Simulation summary

In the lab, ZnO (P63mc) shows a refractive index of 2.029 (wurtzite, 300 K, one of two principal indices) and a size of the birefringence of 0.016 (zincite, at 589 nm, natural crystal, 99.63% ZnO). r²SCAN predicts that wurtzite ZnO (P63mc) (remark: of the electrons alone, at long wavelengths) has a RI of 2.08 and an optical birefringence of 0.0160.